First-principles data

| formula | symmetry | method | V_MLIP (MLIP-relaxed geometry, not DFT-relaxed) [Å^3/atom] | energy of formation ΔE_f from a machine-learned interatomic potential at the geometry optimized with that potential rather than DFT [eV atom⁻¹] | energy relative to competing phases from a machine-learning potential, on a geometry optimized with the potential but not with DFT [meV atom⁻¹] |
|---|---|---|---|---|---|
| Gd2RuON2 | Imm2 | a learned potential, on a structure that the potential relaxed and DFT didn't | 13.26 | -1.713 | 145 |